Simulation summary

Within PBEsol, a neutral Si vacancy (next to 2 Ni, 4 Pt and 2 Si) in ordered PtNiGe0.5Si1.5 (Pm, monoclinic) (supercell of 32 atoms) is found to have a mean outward shift of the defect site's first shell of neighbours of -0.037 Å and a largest shift of a host atom of 0.151 Å.
Within PBE, a neutral Mn vacancy in MnNiTi2O6 (R3, rhombohedral) (supercell of 40 atoms) is found to have a mean outward shift of the defect site's first shell of neighbours of 0.113 Å and a largest shift of a host atom of 0.227 Å.
A neutral S-on-Ga antisite defect (site 3 of 4) in ordered GaTe0.25Se0.5S0.25 (P3m1, trigonal) (supercell of 32 atoms) was studied in r2SCAN+D3(BJ), where its mean outward shift of the defect site's first shell of neighbours equals 0.206 Å and its largest shift of a host atom equals 0.831 Å.
A neutral Li vacancy (site 2 of 2) in ordered LiIn0.5Al0.5S2 (I-4, tetragonal) (supercell of 32 atoms) was studied in PBEsol, where its mean outward shift of the defect site's first shell of neighbours equals -0.051 Å and its largest shift of a host atom equals 0.055 Å.
A neutral Bi vacancy in SnBiSbTe4 (R3m, rhombohedral) (supercell of 28 atoms) was studied in rev-vdW-DF2, where its mean outward shift of the defect site's first shell of neighbours equals -0.029 Å and its largest shift of a host atom equals 0.239 Å.
A neutral W vacancy (site 2 of 2) in ordered W0.75Mo0.25Si2 (Pmmm, orthorhombic) (supercell of 24 atoms) was studied in PBE, where its mean outward shift of the defect site's first shell of neighbours equals -0.057 Å and its largest shift of a host atom equals 0.071 Å.
Within PBEsol, a neutral P vacancy in ordered InP0.5As0.5 (P-4m2, tetragonal) (supercell of 32 atoms) is found to have a mean outward shift of the defect site's first shell of neighbours of -0.259 Å and a largest shift of a host atom of 0.280 Å.
Within PBEsol, a neutral N vacancy in beta-Zr2N2S (supercell of 30 atoms) is found to have a mean outward shift of the defect site's first shell of neighbours of 0.052 Å and a largest shift of a host atom of 0.094 Å.
Within rev-vdW-DF2, a neutral Te vacancy (next to 1 Mo and 2 Ti) in WTiMo2Te8 (Pmm2, orthorhombic) (supercell of 24 atoms) is found to have a mean outward shift of the defect site's first shell of neighbours of 0.275 Å and a largest shift of a host atom of 0.526 Å.
A neutral O vacancy (site 6 of 6) in MgZn2O3 (P3m1) (48-atom cell) was studied in PBE, where its mean outward shift of the defect site's first shell of neighbours equals -0.088 Å and its largest shift of a host atom equals 0.142 Å.
Within PBE, a neutral As vacancy in MgCuAs (P4/nmm, tetragonal) (supercell of 24 atoms) is found to have a mean outward shift of the defect site's first shell of neighbours of -0.079 Å and a largest shift of a host atom of 0.131 Å.
A neutral O vacancy (site 6 of 6) in ordered Mg0.5Zn0.5O (P3m1, trigonal) (supercell of 36 atoms) was studied in PBE, where its mean outward shift of the defect site's first shell of neighbours equals -0.118 Å and its largest shift of a host atom equals 0.181 Å.
Within PBE, a neutral Al vacancy (site 3 of 4) in InAlP2 (R3m) (48-atom cell) is found to have a mean outward shift of the defect site's first shell of neighbours of 0.014 Å and a largest shift of a host atom of 0.388 Å.
Within PBEsol, a neutral Mg vacancy in Mg2NCl (R-3m, rhombohedral) (supercell of 28 atoms) is found to have a mean outward shift of the defect site's first shell of neighbours of 0.161 Å and a largest shift of a host atom of 0.163 Å.
Within PBE+D3(BJ), a neutral Se vacancy (site 5 of 5) in Pt3TeSe5 (P3m1) (36-atom cell) is found to have a mean outward shift of the defect site's first shell of neighbours of 0.015 Å and a largest shift of a host atom of 0.104 Å.
A neutral Cd vacancy (site 3 of 6) in Cd6SSe4Te (P3m1, trigonal) (supercell of 36 atoms) was studied in PBE, where its mean outward shift of the defect site's first shell of neighbours equals -0.172 Å and its largest shift of a host atom equals 0.296 Å.